DFT results

When rhombohedral Al3 Cu3 Rh1 in R3m is calculated with DFT (r2SCAN), the density of states within about 0.2 eV of the Fermi level is 0.375 states/eV per atom.